Calculated properties

L12-ordered Fe$_{3}$Pt, substitutional In impurity at the Pt site (In$_{\mathrm{Pt}}$), 1/8 substitution
functional: DFT-PBEsol
remark: doubtful
net spin magnetization integrated over the cell: 62.83 μB

cubic AuCu$_{4}$Sn in #216, neutral Au-on-Sn antisite (Au$_{\mathrm{Sn}}$), 24-atom host supercell
functional: optB88-vdW
density of states N(E) averaged over approximately E$_{F}$ ± 0.4 eV: 0.348 states/eV per atom

trigonal Ag$_{4}$CuIn(11-20) surface in #156, 7.3 Å thick layer
functional: HSE12
remark: doubtful: it includes the strain energy of another functional's geometry
surface energy per unit area: 0.71 J/m²

Cu2MnSiS4 in I-42m, (100) surface, 13.2 Å film
functional: HISS
CBM depth below vacuum: 6.09 eV

monoclinic Y$_{4}$InS$_{2}$ in #11, substitutional Ga impurity at the In site (Ga$_{\mathrm{In}}$), 1/4 substitution
functional: r2SCAN+SOC
density of states N(E) averaged over approximately E$_{F}$ ± 0.4 eV: 0.586 states/eV per atom

BSe in R3m
functional: rev-vdW-DF2
theoretical band-gap energy: 1.86 eV

Cu3Ag2Zn in Cmmm
functional: DFT-PBEsol
average volume per atom: 13.5 Å^3/atom

tetragonal Hf$_{2}$TiTaN in #123
functional: DFT-HSE06
density of states N(E) averaged over approximately E$_{F}$ ± 0.4 eV: 0.478 states/eV per atom